Calculated properties

HfO2 in Pca21, F on O's site next to a vacancy of O, charge 0, spin 1/2, on the O site with 3 Hf at a mean 2.10 Å and the O site with 4 Hf at a mean 2.18 Å, about C1 symmetry, nucleus: Hf with 6 O at 2.09 to 2.23 Å, 3.33 Å from the atom with the most spin / DD-PBE0 on HSE06 geometries (remark: the electron may be partly the host's own) / site spin magnetisation (Voronoi-cell integration): 0.155 electrons
4H-carborundum in P6₃mc, (v_C–Sc_Si) defect complex, 4H polytype, charge 0, spin 1/2, on the hexagonal site of C and the quasi-cubic site of Si, about Cs symmetry, nucleus: Si with 3 C at 1.86 to 1.88 Å, with the most spin / DFT-HSE06 / site spin magnetisation (Voronoi-cell integration): 0.328 electrons / atomic s spin population ρ_s (PAW sphere): 0.026 electrons / atomic p spin population ρ_p (PAW sphere): 0.125 electrons / d-projected spin magnetization within the atom's PAW sphere: 0.006 electrons